In₂Sc₃Se₆, (010)-cut slab, about 12 Å thick (on the ordered crystal's own axes), with Bi for the outermost In; DFT-HSE06; calculated bandgap energy: 0.0 eV
La2RuPd (Fm-3m), (110) surface, 5.0 Å film; DFT-r2SCAN; calculated bandgap energy: 0.0 eV
FeLiCs₂Cl₆, (110)-cut slab, about 14 Å thick; DFT-HSE06 (remark: not the ground state); calculated bandgap energy: 2.6 eV
Ba₂SH₂ (P3̄m1); DFT-PBEsol; calculated bandgap energy: 1.9 eV
ZrScTe (P4/nmm), (101) slab, 10.9 Å film; HISS; calculated bandgap energy: 0.0 eV
RuMn₄Hf₅ (P4/mmm), (110) slab, 4.4 Å film; DFT-HSE06; calculated bandgap energy: 0.0 eV
Sn₅AuSb₄ (I4/mmm), (100) slab, 8.5 Å film; optB88-vdW; calculated bandgap energy: 0.0 eV
Ni₂Cu₂ScLa (P3̄m1); DFT-r2SCAN; calculated bandgap energy: 0.0 eV